Formula; Symmetry; Method; Result
WFe4Pt; F-43m; DFT-HSE06; calculated band gap 0.00 eV
MnPdF6; R-3; r2SCAN+U; "mean Mn Bader volume 8.6 Å^3; mean Pd Bader volume 10.9 Å^3; mean F Bader volume 14.3 Å^3"